DFT results

scalar-relativistic CCSD(T) gives the Sn + Re system (two neutral atoms in free space) (head-on approach along the lowest potential curve found, at the stated c.m. energy) (remark: not checked against measurements; lacks spin-orbit coupling, which matters here) a classical turning point at 1 eV of 2.052 Å, a classical turning point at 3 eV of 1.957 Å, a classical turning point at 10 eV of 1.776 Å, a classical turning point at 30 eV of 1.544 Å and a classical turning point at 100 eV of 1.252 Å.

scalar-relativistic MP2 predicts that an isolated pair of neutral P and Hf atoms (lowest electronic state found, head-on collision, by centre-of-mass energy) (remark: not checked against measurements; lacks spin-orbit coupling, which matters here; less sure, as one determinant describes the pair poorly) has a classical turning point at 30 eV of 1.306 Å.

scalar-relativistic ωB97M-V gives an isolated pair of neutral As and Ru atoms (lowest electronic state found, head-on collision, by centre-of-mass energy) (remark: not checked against measurements) a classical turning point at 1000 eV of 0.626 Å and a classical turning point at 3000 eV of 0.453 Å.

scalar-relativistic ωB97M-V gives the F + Sb system (two neutral atoms in free space) (head-on approach along the lowest potential curve found, at the stated c.m. energy) (remark: not checked against measurements) a classical turning point at 1 eV of 1.483 Å, a classical turning point at 3 eV of 1.434 Å, a classical turning point at 10 eV of 1.323 Å, a classical turning point at 30 eV of 1.164 Å, a classical turning point at 100 eV of 0.943 Å and a classical turning point at 300 eV of 0.704 Å.

scalar-relativistic ωB97M-V gives the Sb + Te system (two neutral atoms in free space) (head-on approach along the lowest potential curve found, at the stated c.m. energy) (remark: not checked against measurements) a classical turning point at 1000 eV of 0.741 Å and a classical turning point at 3000 eV of 0.533 Å.

scalar-relativistic PBE0 gives an isolated pair of neutral K and Co atoms (lowest electronic state found, head-on collision, by centre-of-mass energy) (remark: not checked against measurements) a classical turning point at 1 eV of 1.923 Å, a classical turning point at 3 eV of 1.684 Å, a classical turning point at 10 eV of 1.404 Å, a classical turning point at 30 eV of 1.161 Å, a classical turning point at 100 eV of 0.899 Å and a classical turning point at 300 eV of 0.693 Å.

scalar-relativistic Hartree-Fock gives the Al + Kr system (two neutral atoms in free space) (head-on approach along the lowest potential curve found, at the stated c.m. energy) (remark: not checked against measurements) a classical turning point at 1000 eV of 0.4974 Å and a classical turning point at 3000 eV of 0.3241 Å.

scalar-relativistic ωB97M-V predicts that the Li + Cd system (two neutral atoms in free space) (head-on approach along the lowest potential curve found, at the stated c.m. energy) (remark: not checked against measurements) has a classical turning point at 1000 eV of 0.328 Å and a classical turning point at 3000 eV of 0.1952 Å.

scalar-relativistic MP2 gives the Be + V system (two neutral atoms in free space) (head-on approach along the lowest potential curve found, at the stated c.m. energy) (remark: not checked against measurements) a classical turning point at 1 eV of 1.721 Å, a classical turning point at 3 eV of 1.477 Å, a classical turning point at 30 eV of 0.901 Å, a classical turning point at 100 eV of 0.672 Å, a classical turning point at 300 eV of 0.4604 Å and a classical turning point at 1000 eV of 0.285 Å.

scalar-relativistic MP2 predicts that the Pb + Bi system (two neutral atoms in free space) (head-on approach along the lowest potential curve found, at the stated c.m. energy) (remark: not checked against measurements; lacks spin-orbit coupling, which matters here) has a classical turning point at 1 eV of 2.148 Å, a classical turning point at 3 eV of 2.047 Å, a classical turning point at 10 eV of 1.857 Å, a classical turning point at 30 eV of 1.625 Å and a classical turning point at 100 eV of 1.346 Å.

scalar-relativistic LDA gives the Be + W system (two neutral atoms in free space) (head-on approach along the lowest potential curve found, at the stated c.m. energy) (remark: not checked against measurements; lacks spin-orbit coupling, which matters here) a classical turning point at 1 eV of 1.624 Å, a classical turning point at 3 eV of 1.487 Å, a classical turning point at 10 eV of 1.261 Å, a classical turning point at 30 eV of 1.025 Å and a classical turning point at 100 eV of 0.786 Å.

scalar-relativistic PBE0 predicts that the Fe + Ru system (two neutral atoms in free space) (head-on approach along the lowest potential curve found, at the stated c.m. energy) (remark: not checked against measurements) has a classical turning point at 1 eV of 1.704 Å, a classical turning point at 3 eV of 1.587 Å, a classical turning point at 10 eV of 1.405 Å, a classical turning point at 30 eV of 1.223 Å, a classical turning point at 100 eV of 1.004 Å and a classical turning point at 300 eV of 0.799 Å.